Q: What does MS-B86bl give for ScInN2 (P3m1) (-4.5% axial strain in the [1-100] direction)?
A: The theoretical smallest direct gap is 1.267 eV.

Task: estimate the HSE06 hybrid DFT result for MgIn2SnN4 (I-42m) (on the lattice of MgGa2SnN4).
Answer: theoretical smallest direct gap 1.927 eV

Task: estimate the PBE0 result for Cs2GeCl5Br (I4mm).
Answer: theoretical smallest direct gap 3.783 eV

Q: What does r2SCAN+SOC give for Cu4ZrTe4 (I-42m) (on the lattice of Cu4TiTe4)?
A: The theoretical smallest direct gap is 1.458 eV.

Q: What does mTASK give for Hf2SnPtS8 (C2/m)?
A: The theoretical smallest direct gap is 1.694 eV.

Q: What does HSE06 hybrid DFT give for Mg3ZnSe4 (R-3m) (at a pressure of 2.5 GPa)?
A: The theoretical smallest direct gap is 2.258 eV.

Task: estimate the DSH result for Na3Sr3AsSb2 (P-62m) (at a pressure of 3 GPa).
Answer: theoretical smallest direct gap 1.994 eV

Q: What does GW (G0W0@r2SCAN) give for CaSnSe2 (R-3m)?
A: The theoretical smallest direct gap is 1.628 eV.